Simulation summary

Crystal	Symmetry	Theory	Calculated density [g/cm3]	E_coh per atom [eV per atom]
KGeSiH	No. 156	DFT (r2SCAN)	2.81	3.08